First-principles data

compound, space group, system, method, volume [Å³/atom]
PtCaSr2Ba, P4/mmm, -, MACE-MPA-0 (machine-learned potential), 43.6
TiSi3C4, P-4m2, -, PET-OMat-S (machine-learned potential), 11.2
PbCdSeTe, P3m1, at 4.5 GPa, PET-OMat-S+D3(BJ) (machine-learned potential), 29.2
TlAlNP, Pmc21, -, PBEsol, 18.1